We ran evGW0 on Pb2VO2(SeO3)2Cl [P21] and found that its computed band gap is 3.73 eV. In the lab, Pb2VO2(SeO3)2Cl (monoclinic) shows a band gap of 2.41 eV.